- low-density amorphous structure of InGaZnO₄ at 5.53 grams per cubic centimetre, O atom (bonded to 3 In and 1 Zn; 2.60 Å from the defect) at an O vacancy (charge +2; the missing O was bonded to 3 In; nearest metals In at 2.3 Å, In at 2.4 Å, In at 3.0 Å, Ga at 3.5 Å and In at 3.6 Å): r²SCAN (remark: not checked against measurements; a learned potential made the glass; includes a lasting rearrangement of the glass; without the cell's charged background, about 0.2 eV higher per unit of positive charge; with the core hole its sign may differ) initial-state O 1s core-level binding energy shift relative to the O average in the defect-free film 0.04 eV, O 1s BE shift (initial state only, same atom, defective minus pristine) 0.61 eV